r2SCAN+U gives tetragonal ZrMoO4 (zirconium molybdenum oxide) (I41/amd, tetragonal) a formation energy of -2.90 eV/atom.
r2SCAN gives tetragonal V5Ge3 (vanadium germanide) (I4/mcm, tetragonal) a formation energy of -0.43 eV/atom. Experiment gives it a formation enthalpy of -0.4299 eV/atom (tetragonal, 298 K).
r2SCAN+rVV10 predicts that the monoclinic Zn2Sn2As3P (40-1) surface (C2, monoclinic) (remark: may be polar) has a surface energy of 0.93 J/m2.
r2SCAN+rVV10 predicts that the orthorhombic TiO(SO4)·H2O (101) surface (P212121, orthorhombic) has an ionization potential of 7.93 eV.
LDA predicts that monoclinic CuBeGaSe3 (copper beryllium gallium selenide) (Cm, monoclinic) (compare: mixture) has a volume in LDA of 19.22 Å³ per atom and a formation energy in LDA of -0.551 eV per atom.
HSE06 gives triclinic ordered AgI1.5Cl0.5 (P-1, triclinic) a calculated band gap of 1.75 eV.
r2SCAN predicts that monoclinic Tl4SiS4 (Cc, monoclinic) has a volume of 28.4 Å³/atom.
r2SCAN gives full-Heusler Sr2AuBi a magnetic moment of 0.00 μB/atom.